a silicon monovacancy near the interface of HfO2 with the (001) face of silicon (on the Si side, 3.1 Å from interface 1 (HfO2 on the top (001) face of Si), site with 4 Si nearest neighbors) was studied in DFT-HSE06 (remark: one site in one model; a metastable level; this method missed its lab check), where its Fermi energy relative to the Si VBM at which charge states -1 and -2 are equally stable equals 0.94 eV, its E_CBM(Si) − ε(-1/-2) equals 0.19 eV, its -1/-2 CTL referenced to the VBM of amorphous HfO2 equals 3.15 eV and its CTL (-1/-2) depth below the a-HfO2 CBM equals 2.41 eV.
rhombohedral aluminum oxide (#167) (α-Al2O3 structure type, biaxial tension, εxx = εyy, σzz = 0, z ⊥ (11-20)) was studied in DFT-r2SCAN (remark: past the first instability in r2SCAN), where its volumetric strain under a biaxial strain of 10% equals 14.1 %, its volumetric strain under a biaxial strain of 12% equals 16.7 %, its volumetric strain under a biaxial strain of 14% equals 19.4 % and its volumetric strain under a biaxial strain of 16% equals 21.8 %.
Within ωB97M-V//ωB97X-D3(BJ), gaseous HfCl3(OEt) (name: trichloro(ethoxo)hafnium) is found to have a Hf 5d weight in the excess-electron MO of the relaxed anion of 59 %, a Hf 6s weight in the excess-electron MO of the relaxed anion of 25 %, a Cl 3p weight in the excess-electron MO of the relaxed anion of 7 %, a share of the attached electron's orbital in the relaxed anion not accounted for by the isolated atoms' occupied shells of 8 % and an RMS radius of the excess-electron orbital in the relaxed anion of 1.8 Å.
Within transition-state theory on HSE06-D3(BJ)//r²SCAN+rVV10, the reaction HfCl4 → HfCl3* + Cl* at a full inhibitor layer of HCOOH (bound by HCOOH + OH* → CHO2* + H2O; 6.7 per nm²), less one molecule per cell, on a-HfO2 slab with 6.7 surface OH per nm² (lateral cell area 1.19 nm², under 10 Pa of gas) (remark: not checked against measurements; from a constrained structure, not a true saddle; one patch of a glass that a learned potential made; with estimated vibrations) is found to have an Arrhenius activation energy at 250 °C, relative to the adsorbed state of 0.95 eV, a decadic logarithm of the rate coefficient in s⁻¹ for reaction out of the adsorbed state at 250 °C of 3.5 and a log10 of the forward turnover frequency in s⁻¹ at 250 °C, neglecting the reverse reaction of 2.6.
Interstitial Zr in Zr3Al (Pm-3m) was studied in RPBE + transition-state theory with r²SCAN vibrations (remark: the same calculation in r2SCAN missed its lab check on diffusion in compounds; its lowest form is Zr on Al's site plus Al interstitial), where its log₁₀ of the defect's own diffusivity (cm²/s, not multiplied by defect concentration) at 300 °C equals -9.5.
a free-standing (101) film of 6 cation layers cut from rutile (P42/mnm) TiO2 (2×1 cell, with 1 × (O replaced by 2 F) on each face per 50 Å² cell) was studied in one-shot HSE06 on r²SCAN+rVV10 orbitals and geometries (remark: not checked against measurements; the k-mesh can miss a band edge), where its ionization energy averaged over both surfaces equals 8.43 eV.
Within DFT-PBEsol, H interstitial migration in bcc niobium (path: the lowest for long-range travel) (remark: an unconfirmed saddle) is found to have a diffusion barrier of 0.14 eV.
Within r²SCAN+rVV10, tricarbonyl(trimethylenemethane)ruthenium adsorbed on a full inhibitor layer of acetylacetone (enol) (bound by Hacac + OH* → C5H7O2* + H2O; 2.8 per nm²), less one molecule per cell, on wurtzite CoO(0001) with 5.7 bridging OH per nm² (a model of cobalt's native oxide) (1.40 nm² cell) is found to have a minimum interatomic distance between O of the adsorbed molecule and Co of the substrate surface of 2.85 Å, a height of the precursor's Ru relative to the undisturbed layer's topmost non-H atom of 1.1 Å and a total Bader charge of the adsorbed molecule of -0.05 e.
PFO* → PF* + O* on Mo(110) was studied in harmonic transition-state theory on RPBE//rev-vdW-DF2, where its log10 of the forward rate constant in s⁻¹ at 200 °C equals 8.2, its log10 of the forward rate constant in s⁻¹ at 300 °C equals 9.0, its log10 of the forward rate constant in s⁻¹ at 400 °C equals 9.6 and its log10 kb (s⁻¹ per site, unit coverages) at 300 °C equals -4.1.
Within HSE06 on r²SCAN+rVV10 geometries, antipolar orthorhombic (Pbca) Hf0.5Zr0.5O2 with Zn on 6.25% of the cation sites and compensating vacancies on 3.12% of the O sites (stress-free, one quasi-random Hf15Zr15Zn2O62 cell) (remark: not checked against measurements) is found to have a calculated energy band gap (counting any defect levels) of 5.3 eV.
A free-standing 0.33 nm thick (100) film of TiSi (Pnma) (4 atomic layers, both faces Ti-terminated and cut 0.86 Å above the next Si layer) was studied in PBEsol on rescaled r²SCAN geometries (remark: this method missed its lab check on elements' work functions), where its work function equals 3.28 eV.
Within r²SCAN+rVV10 on r²SCAN geometries, an Cu atom dissolved interstitially in amorphous Na2Si2O5 (q = +1 e, averaged over the simulation cells) (remark: not checked against measurements; a learned potential made the glass; a saddle is unconfirmed; a lower path may be missing) is found to have an energy barrier to migrate 10 Å from the most stable site of 1.87 eV.
The etch reaction ZnF2(s) + C2H6(g) → ZnF(C2H5)(g) + HF(g) of bulk ZnF2 crystal (P42/mnm) was studied in HSE06-D3(BJ)//r²SCAN+rVV10 (remark: only r2SCAN+rVV10 has a lab check's verdict), where its ΔE_overall per atom removed equals 3.23 eV.
anatase TiO2 with 2 P for Ti and 2 N for O in 8 formula units (lowest arrangement found, stress-free) was studied in HSE06 on r²SCAN+rVV10 geometries (remark: the same calculation in r2SCAN+rVV10 missed its lab check; the rutile cell is partly reconstructed; these methods wrongly put other TiO2 phases below rutile), where its total energy referenced to the rutile polymorph equals -127.6 meV per formula unit.
Within r²SCAN ΔSCF on HSE06 geometries, an Al atom (bonded to 3 O at 1.68 to 1.73 Å; 2.0 Å from the defect's centre; 4.6 Å into the amorphous Al2O3 from the interface at the Ga face (0001) of GaN) at an O vacancy (charge +2; 4.8 Å into the amorphous Al2O3 from the interface at the Ga face (0001) of GaN) in a stack of Al2O3 on (0001)-oriented GaN (remark: atoms' shifts narrowly missed their lab check; one small model of the interface; the glass has partly ordered; includes a wider rearrangement of the stack; the frozen core made Al's shifts 12% off in test molecules; not converged with the cell's size) is found to have an Al 2p core-level shift with respect to the mean binding energy in the interior of a-Al2O3 without the defect of 1.54 eV.
An In atom (bonded to 5 O; 3.49 Å from the defect) at an O vacancy holding one H (charge -1; as H on metal; the missing O was bonded to 2 In and 1 Zn; nearest metals Ga at 1.1 Å, Zn at 1.8 Å, Zn at 2.0 Å, In at 3.3 Å and Zn at 3.4 Å) in amorphous 3:1:1 indium-gallium-zinc oxide was studied in LAK on r²SCAN geometries (remark: such values missed their lab check, which had only other elements; a learned potential made the glass; it may ionize in a larger cell; metals trap two of the electrons, and in HSE06 such forms are almost never as stable as charge +1), where its ¹¹⁵In NMR quadrupolar coupling parameter C_Q equals 141 MHz.
Within HSE06 on r²SCAN geometries, an O atom (bonded to 1 In, 1 Ga and 1 Zn; 3.77 Å from the defect) at an O vacancy holding one H (charge -1; as H on metal; the missing O was bonded to 2 In and 1 Zn; nearest metals In at 2.0 Å, Zn at 2.3 Å, In at 2.5 Å, Ga at 2.8 Å and Ga at 3.4 Å) in amorphous In-Ga-Zn oxide (In:Ga:Zn = 3:2:1) (remark: such values missed their lab check; a learned potential made the glass; it may ionize in a larger cell; metals trap two of the electrons, and in HSE06 such forms are almost never as stable as charge +1) is found to have a ¹⁷O quadrupole coupling C_Q (eQV_zz/h) of -3.70 MHz.
orthorhombic YNiGa2 (#63) (after r2SCAN structural relaxation, unit cell with a < c < b) was studied in LAK + Boltzmann transport with a constant mean free path (remark: the same calculation in r2SCAN missed its lab check; so anisotropic that a polycrystal's value can lie far from the mean), where its low-field ordinary Hall constant at 295 K for a field applied along the a direction (positive if hole-like) equals 0.179 ×10⁻¹⁰ m³/C, its ordinary Hall effect (OHE) coefficient in a weak b-axis magnetic field at 295 K (negative for electrons) equals 4.44 ×10⁻¹⁰ m³/C, its 295 K low-field ordinary Hall coefficient (B along c, electrons negative, holes positive) equals 2.71 ×10⁻¹⁰ m³/C and its direction-averaged ordinary low-field Hall coefficient RH at 295 K (negative for electrons) equals 2.44 ×10⁻¹⁰ m³/C.
Within RPBE//rev-vdW-DF2, Ir(acac)(CO)2 adsorbed on Ir(111) precovered with 11.2 Al per nm² (1.61 nm² cell, acac: acetylacetonate) (remark: the same calculation in rev-vdW-DF2 missed its lab check on clean surfaces; the surface itself rearranges; a bond is so stretched that an adsorbate may be little more than its pieces; the layer rearranges into a higher form than its reference, and a lower one may exist; it may split as it lands; the search may have missed a lower arrangement of the layer) is found to have an adsorption energy, with more negative values meaning stronger binding of -1.91 eV.
Within harmonic transition-state theory on RPBE//rev-vdW-DF2, the reaction WBr5* + SiI3* → WBr4* + SiBrI3* on Si-terminated tetragonal WSi2(112) (remark: only an estimate, as no saddle converged) is found to have a log10 of the site-normalized forward rate constant in s⁻¹ at unit coverages, 200 °C of -0.7, a log10 of the site-normalized forward rate constant in s⁻¹ at unit coverages, 300 °C of 1.7 and a log10 of the site-normalized forward rate constant in s⁻¹ at unit coverages, 400 °C of 3.3.
the gas-phase dissociation MoCl(NCMe) → Mo(NCMe) + Cl (NCMe: acetonitrile) was studied in CCSD(T)//ωB97X-D3(BJ) (remark: not checked against measurements; a ground state's spin is unsure), where its bond cleavage energy at 0 K equals 4.53 eV.
Within RPBE-D3//r²SCAN+rVV10, HF on clean monoclinic ZrO2(-111) (coverage 0.75 per nm², reacted: split into F (on Zr) and H (on O), 1 F-H bond opened) (remark: not checked against measurements; other products may be lower) is found to have an adsorption energy of the reacted state relative to the gas-phase molecule (negative if exothermic) of -1.61 eV.
Within transition-state theory on r²SCAN+rVV10, the reaction Ru(tmm)(CO)3 → Ru(tmm)(CO)2* + CO (Ru(tmm)(CO)3 = tricarbonyl(trimethylenemethane)ruthenium) at a full inhibitor layer of HCOOH (bound by HCOOH + OH* → CHO2* + H2O; 1.4 per nm²) on methylated amorphous SiO2 with 2.8 Si-CH3/nm² and 1.4 OH/nm² (model of SiOCH) (lateral cell area 1.45 nm², under 10 Pa of gas) (remark: not checked against measurements; an unconfirmed saddle; one patch of a glass that a learned potential made; the slab may have a lower form; with estimated vibrations) is found to have an Arrhenius activation energy at 250 °C, relative to the adsorbed state of 1.76 eV, a log10(ν / s⁻¹) of the reaction out of the adsorbed state at 250 °C of 13.1, a decadic logarithm of the rate coefficient in s⁻¹ for reaction out of the adsorbed state at 250 °C of -3.9, a log10 of the back-reaction rate constant in s⁻¹ at 250 °C of 9.6 and a log10 of the fraction of impinging molecules that react at 250 °C of -17.5.
the breaking of the Ge-Si bond in a cluster model of SiGe, GeHF2-SiH3, on reaction with F⁻ in the aqueous phase (microsolvated by 3 extra waters, 1 mol/L etchant, associative route, not the most favorable path found) was studied in DLPNO-CCSD(T)/CBS//B3LYP-D4 plus ωB97M-V/SMD solvation (remark: this method missed its lab check; rough, as a constrained structure stands in for a saddle; ωB97M-V's barriers for Ge and SiGe are far above those from measured etch rates), where its Gibbs energy of activation at 25 °C taken as the largest increase from the reactants or any preceding minimum equals 174.4 kJ/mol.
Within HSE06 on r²SCAN geometries, an H atom (neighbours Ga at 1.63 Å (which has 3 O), Zn at 1.74 Å (3 O); nearest O at 2.71 and 2.77 Å) at an O vacancy holding one H (charge 0; as H on metal; the missing O was bonded to 2 Ga and 1 Zn; nearest metals Zn at 1.7 Å, Ga at 1.7 Å, Ga at 2.7 Å, Ga at 3.6 Å and In at 3.8 Å) in a-InGaZnO4 at a low density of 4.75 g/cm³ (remark: a learned potential made the glass; it may ionize in a larger cell; this form is never the stable one in HSE06) is found to have a site-projected s spin magnetisation (PAW sphere) of 0.002 electrons.
Within transition-state theory on optB88-vdW//r²SCAN+rVV10, tetrakis(dimethylamido)titanium adsorbed on a full inhibitor layer of (dimethylamino)trimethylsilane (bound by SiMe3(NMe2) → SiC5H14N* + ½ H2; 1.9 per nm²) on bare Ru(0001) surface (lateral cell area 1.57 nm², under 10 Pa of gas) (remark: not checked against measurements; with estimated vibrations) is found to have a log10 of the equilibrium fractional coverage by the intact molecule at 250 °C, ignoring reactions of -7.6.
Within RPBE, a single Au adatom at an A step (with a square microfacet) of Ni(111) is found to have a nearest-neighbor Ni distance at the step foot of 2.63 Å, a net Bader charge at the bottom of the step of -0.33 e and a Hirshfeld local magnetic moment magnitude at the bottom of the step of 0.02 μ_B.
PdF2 (Pbca) was studied in r²SCAN+rVV10//rev-vdW-DF2 (remark: not checked against measurements; counts from a falsely ferromagnetic state of an element; open d shells are described poorly without a U), where its harmonic ΔG of formation from Pd(s) + F2(g) at 200 °C and 1 bar F2 equals -1.180 eV atom⁻¹, its harmonic ΔG of formation from Pd(s) + F2(g) at 300 °C and 1 bar F2 equals -1.128 eV atom⁻¹ and its harmonic ΔG of formation from Pd(s) + F2(g) at 400 °C and 1 bar F2 equals -1.077 eV atom⁻¹.
gaseous Y(MeCp) (name: (methylcyclopentadienyl)yttrium) was studied in ωB97M-V//ωB97X-D3(BJ) (remark: a ground state's spin is unsure), where its ground-state 2S + 1 value equals 1.
Within LAK ΔSCF on r²SCAN geometries, an O atom (bonded to 3 Al at 1.81 to 1.86 Å; 5.1 Å into the amorphous Al2O3 from the electrode's outer plane) in a stack of TaN(001)/a-Al2O3/TaN(001) (+4.8 O/nm²) (remark: atoms' shifts narrowly missed their lab check; one small model of the interface; the stack has a lower, rebuilt form; the shift's zero is unsure by a few tenths of an eV) is found to have an O 1s core-level shift with respect to the mean binding energy in a-Al2O3 3–5.5 Å from the metal of 0.17 eV.
the gas-phase dissociative electron attachment e⁻ + Hmmp → CH3OCHC(CH3)2OH⁻ + H (parent molecule: 1-methoxy-2-methyl-2-propanol) was studied in CCSD(T)//ωB97X-D3(BJ) (remark: not checked against measurements), where its thermodynamic threshold energy at 0 K equals 3.69 eV.
Within RPBE, an isolated nickel adatom on a two-layer pseudomorphic nickel film on the (100) surface of copper (remark: not checked against measurements; the added element's arrangement is assumed) is found to have an adatom migration barrier for hopping in the most favorable direction of 0.714 eV and a barrier for replacement of a surface-layer atom by the adatom (exchange process) of 0.670 eV.